At the r2SCAN+rVV10 level, a neutral Zn vacancy (VZn) in Zn₂Si₂As₃P in No. 5 shows a change of the net moment by a vacancy of 0.00 μB. According to HSE06, Ba2Mg15Al2 in R-3m has a calculated band gap of 0.00 eV. At the Boltzmann equation in PET-OMat, on a structure that the potential relaxed and DFT didn't level, perovskite YCrO₃ (temperature: 300) (remark: without scattering by spins) shows a mean lattice thermal conductivity at 300 K by the Boltzmann equation in a learned potential of 7.09 W/(m K), a lattice thermal conductivity in its best direction at 300 K by the Boltzmann equation in a learned potential of 7.39 W/(m K), a lattice thermal conductivity in its worst direction at 300 K by the Boltzmann equation in a learned potential of 6.93 W/(m K), a ratio of the best direction's lattice thermal conductivity to the worst's at 300 K by the Boltzmann equation in a learned potential of 1.07, a mean lattice thermal conductivity with one isotope of each element at 300 K by the Boltzmann equation in a learned potential of 7.11 W/(m K) and a lattice thermal conductivity along a at 300 K by the Boltzmann equation in a learned potential of 6.93 W/(m K). At the the study of adsorption in HSE06 (starting from r2SCAN's structures) level, the (0001) surface plane of Ta₄AlC₃ MAX phase shows an adsorption energy of O by HSE06 of -1.991 eV. At the QSGW level, the aluminum tin bismuth telluride Al₄SnBi₂Te in No. 121 shows a calculated band gap of 1.37 eV. According to r2SCAN, the barium bismuth iridium oxide Ba₂BiIrO₆ in No. 148 has a formation energy of -1.91 eV/atom. According to r2SCAN, the radium ruthenium oxide Ra₂Ru₃O₈ in No. 12 has a largest atomic moment of 1.00 μB and a magnetisation of 0.00 T. At the r2SCAN level, a neutral O vacancy (VO) in magnesium iridium oxide Mg₃IrO₆ in No. 146 shows a change of the net moment by a vacancy of 0.74 μB. At the HSE06 level, Cs₂LiSbCl₆ in No. 225 shows a calculated least direct gap of 4.16 eV and a calculated band gap with spin-orbit coupling of 3.53 eV. According to r2SCAN+rVV10, intermetallic Y₂Pd₆Al in No. 12 has a volume of 17.6 Å³/atom. At the r2SCAN level, the copper cobalt oxide Cu₃Co₉O₁₆ in No. 21 (species: H2) shows an energy given off on taking up H2 of 2.18 eV per molecule and a mass that the first step takes up as H2 of 0.31 %. At the r2SCAN level, intermetallic NiBe₂ in No. 70 shows a bulk modulus of 171 GPa.